Simulation summary

dried a-SiO2 slab with a free OH coverage of 1.4 nm⁻² and strained Si exposed at the surface, Hf atom (bonded to 2 H and 12 C) of intact adsorbed HfCp2Me2, coverage 0.69 per nm² by PBEsol ΔSCF on r2SCAN+rVV10 geometries (remark: its lab check passed, but had no case like this; one small patch, and a learned potential made the glass; the surface is metastable, as it has a lower form; partly dissociated, with a bond stretched by over 18%; its calibration, in a metal, may not carry over; at best metastable, as a reacted form is lower; less sure for a transition metal in a compound) => core-level Hf 4f7/2 binding energy (from the vacuum level of the adsorbate-free surface, calibrated to one measured line) 22.59 eV
hydroxylated (-111) face of monoclinic-phase ZrO2 bearing 4.5 bridging OH groups per square nanometer, Hf atom (bonded to 4 O, and to 2 O of the surface) of intact adsorbed Hf(OMe)4, coverage 0.75 per nm² by PBEsol ΔSCF on r2SCAN+rVV10 geometries (remark: its lab check passed, but had no case like this; its calibration, in a metal, may not carry over; a bond of the surface opens; less sure for a transition metal in a compound) => core-level Hf 4f7/2 binding energy (from the vacuum level of the adsorbate-free surface, calibrated to one measured line) 20.58 eV
amorphous HfO2 with 6.7 F per nm², surface Hf atom (bonded to 3 O and 3 F, and to N of the adsorbate; 2.6 Å below the adsorbate-free surface's top heavy atom) beside intact adsorbed HfCp(NMe2)3, coverage 0.84 per nm² by r2SCAN ΔSCF on r2SCAN+rVV10 geometries (remark: its lab check passed, but had no case like this; one small patch, and a learned potential made the glass; the surface is metastable, as it has a lower form; its calibration, in a metal, may not carry over; less sure for a transition metal in a compound) => core-level Hf 4f7/2 binding energy (from the vacuum level of the adsorbate-free surface, calibrated to one measured line) 22.55 eV
hydroxylated α-Al2O3(0001) surface with 15.3 bridging OH groups per nm², Hf atom (in a molecule with no bond to the surface; bonded to 4 N) of intact adsorbed Hf(NEt2)4, coverage 0.73 per nm² by PBEsol ΔSCF on r2SCAN+rVV10 geometries (remark: its lab check passed, but had no case like this; its calibration, in a metal, may not carry over; less sure for a transition metal in a compound) => core-level Hf 4f7/2 binding energy (from the vacuum level of the adsorbate-free surface, calibrated to one measured line) 19.28 eV
(0001) face of beta-Si3N4 bearing 6.0 NH2 and 6.0 NH species per square nanometre, Hf atom (in a molecule with no bond to the surface; bonded to 4 N) of intact adsorbed Hf(NEt2)4, coverage 0.67 per nm² by HSE06 ΔSCF on r2SCAN+rVV10 geometries (remark: its lab check passed, but had no case like this; its calibration, in a metal, may not carry over; less sure for a transition metal in a compound) => core-level Hf 4f7/2 binding energy (from the vacuum level of the adsorbate-free surface, calibrated to one measured line) 19.47 eV